DFT results

When Mn7ZnN2 [P4/mmm] is calculated with DFT-r2SCAN, the average interband contribution to Im(ε) in the 800–2500 nm range is 23.

We ran DFT-r2SCAN on CuAl6Si2 [P-62m] and found that its formation energy per atom is 0.1 eV/atom.

When Ag5GaAl6 [C2/m] is calculated with DFT-r2SCAN, the shear modulus G is 34.3 GPa, the Young's modulus (Y) is 92.0 GPa, the Poisson ratio is 0.34, the density is 6.46 g cm⁻³, the modulus of hydrostatic compression is 95.1 GPa and the universal elastic anisotropy (AU) is 0.89.

We ran r2SCAN+rVV10 on CsAuS2 [P4/mbm] and found that its density of states effective mass for electrons is 2.2 m0, its effective density of states in the conduction band at room temperature is 8.4e+19 cm^-3, its E_CB2 − E_CB1 is 0.00 eV, its effective mass (holes) is 1.2 m0, its hole density-of-states effective mass is 2.1 m0 and its hole effective density of states (Nv) at room temperature is 7.4e+19 cm^-3.

We ran DFT-r2SCAN on Na2MnSc2S6 [C2/m] and found that its hole effective density of states (Nv) at room temperature is 2.4e+19 cm^-3, its spacing between the uppermost valence band and the next one of like spin is 0.00 eV and its E_VBM − E_VBM(opposite spin) is 0.07 eV.

When Sc3Pd4In [R-3m] is calculated with DFT-r2SCAN, the In 5p orbital occupancy per atom is 2.5 and the In 5p-band center vs. EF (occupied states) is -2.81 eV.

When CaTa3S6 [P63/mcm] is calculated with DFT-r2SCAN, the unscreened plasma frequency is 2.24 eV, the rms Fermi velocity ⟨v_F²⟩^(1/2) is 3.40 ×10⁵ m/s, the interconnect figure of merit ρλ is 34.6 ×10⁻¹⁶ Ω m², the lowest plasma frequency ωp is 0.97 eV, the maximum plasma energy ħω_p is 2.65 eV and the best-axis ρλ is 25.3 ×10⁻¹⁶ Ω m².

When Hg2WBr8 [P-1] is calculated with r2SCAN+rVV10, the hull distance is 65 meV per atom, the cohesive energy (E_coh) is 2.46 eV/atom, the density is 6.17 g cm⁻³ and the DFT+SOC formation energy is -0.475 eV/atom.

We ran DFT-HSE06 on U4PSe3 [P2/m] and found that its calculated band gap is 0.0 eV.

We ran r2SCAN+U on FeInF5 [Immm] and found that its Néel temperature TN is 1.6 K, its mean-field estimate of the ordering temperature is 9.0 K, its Curie–Weiss temperature is -12 K, its magnon bandwidth is 1.4 meV, its maximum magnon propagation speed is 0.77 km/s and its min. magnon speed is 0.10 km/s.

We ran r2SCAN+U on ZnMnP2O7 [P-1] and found that its average manganese spin moment with its induced spin polarisation included is 5 μB.

When ordered Rb1.5K1.5Bi [P3m1] is calculated with r2SCAN+rVV10, the Bader partial charge averaged over Rb sites is 0.65 e, the Bader partial charge averaged over K sites is 0.70 e and the Bader partial charge averaged over Bi sites is -2.03 e.